Calculations on an O atom (neighbours Ga at 1.85 Å (which has 4 O), In at 2.20 Å (4 O), In at 2.22 Å (5 O), In at 2.32 Å (4 O); 2.76 Å from the defect) at an O vacancy holding one H (charge 0; as H on metal; the missing O was bonded to 1 In, 1 Ga and 1 Zn; nearest metals In at 1.7 Å, Zn at 2.2 Å, Zn at 3.2 Å, In at 3.4 Å and Ga at 3.4 Å) in a-InGaZnO4 (low density, 4.75 g/cc) with LAK on r2SCAN geometries (remark: not checked against measurements; a learned potential made the glass; this form is never the stable one in HSE06) yield a ¹⁷O isotropic hyperfine coupling constant of -54.7 MHz, a smallest-magnitude principal value of the ¹⁷O hyperfine tensor of -46.2 MHz, an intermediate-magnitude ¹⁷O A-tensor principal component of -46.7 MHz and a principal ¹⁷O HFCC (largest in magnitude) of -71.4 MHz.